DFT results

* Ga2Al4O9 [P-3c1]: r²SCAN+rVV10 volume per atom 8.8 A^3/atom
* CuZn2InSe4 [I-42m], neutral Se vacancy: r²SCAN+rVV10 total magnetic moment change ΔM upon vacancy formation 0.00 Bohr magnetons
* NbTeSe [R3m]: r²SCAN+rVV10 Wulff shape elongation 1, Wulff shape flatness 4.09, Wulff area ratio A_{hkl}/A_total for the dominant form 59 %, Wulff-averaged surface energy 0.432 J/m2, E_f of a 5 nm nanoparticle -0.656 eV atom⁻¹, Wadell sphericity of the Wulff polyhedron 0.69
* Ta11Ir4 [P42/mnm]: PBEsol D_calc 18.29 g/cc, ΔE vs. competing phases 26 meV per atom, electronic density of states at the Fermi level N(EF) 0.62 per eV per atom
* Sc5Pt4Ge6 [Immm]: r2SCAN D_calc 9.11 g/cc, ΔE vs. competing phases 36 meV per atom, cohesive energy 5.41 eV atom⁻¹, electronic density of states at the Fermi level N(EF) 0.27 per eV per atom
* GdZrNi2As2 [P-3m1]: r2SCAN (remark: 52% if the elements aren't told apart) Wulff area ratio A_{hkl}/A_total for the dominant form 27 %
* Sc4CP2 [Pbam]: r2SCAN ΔEf -1.23 eV atom⁻¹
* CuRuO4 [Pnc2]: r2SCAN (remark: the crystal is unstable) reaction energy for O2 evolution -1.21 eV per molecule